compound  symmetry  case  theory  remark  result
In4S3  Pnnm  p-type conduction  r²SCAN with spin–orbit coupling  The undoped crystal's own electrons and holes change the coefficient by 10 μV/K or more up to 10¹⁸ per cm³ at 900 K, and the second set's often at heavier doping and lower temperature too. Those values hang on the gap, and on giving electrons and holes the same relaxation time. r2SCAN usually makes a gap too narrow. HSE06 gives these bands a gap of 1.03 eV  thermopower S with 1e+18 carriers/cm³ at 900 K 370 uV/K; thermopower S with 1e+19 carriers/cm³ at 900 K 392 uV/K; thermopower S with 1e+20 carriers/cm³ at 900 K 213 uV/K; thermopower S with 1e+21 carriers/cm³ at 900 K 73 uV/K
CaNi(AsO4)(OH)  P2_12_12_1  -  r²SCAN+U and HSE06  -  second-order elastic constant C44 52.5 GPa; second-order elastic constant C55 51.4 GPa; second-order elastic constant C66 50.0 GPa
monoclinic CoAs2  -  p-type conduction  HSE06 with spin–orbit coupling  -  thermopower S with 1e+18 carriers/cm³ at 900 K 33 uV/K; thermopower S with 1e+19 carriers/cm³ at 900 K 83 uV/K; thermopower S with 1e+20 carriers/cm³ at 900 K 222 uV/K; thermopower S with 1e+21 carriers/cm³ at 900 K 117 uV/K
double perovskite Sr2NdTaO6  -  -  r2SCAN meta-GGA  -  Sr-projected mean phonon frequency 130 1/cm; Nd-projected mean phonon frequency 148 1/cm; Ta-projected mean phonon frequency 174 1/cm; O-projected mean phonon frequency 383 1/cm
Sr2PN3  Cmce  -  r2SCAN meta-GGA  -  average on-site force constant of Sr 126 N/m; average on-site force constant of P 630 N/m; average on-site force constant of N 278 N/m
MoO(PO4)  Pnma  -  r²SCAN+U and HSE06  -  maximum polar-mode LO frequency ωLO 1189 1/cm
CrThS3  Pnma  at T = 300 K  r2SCAN meta-GGA  -  wavenumber below which vibrational modes carry 50% of the heat current 36 1/cm; wavenumber below which vibrational modes carry 90% of the heat current 211 1/cm
La2(HPO3)3·2H2O  P-1  -  r2SCAN meta-GGA  -  u_rms(La) along a at 298 K 0.099 Å; √⟨u_b²⟩ of La at 298 K 0.093 Å; root-mean-square displacement of lanthanum along the c axis at 298 K 0.091 Å; u_rms(H) along a at 298 K 0.183 Å; √⟨u_b²⟩ of H at 298 K 0.216 Å; root-mean-square displacement of hydrogen along the c axis at 298 K 0.225 Å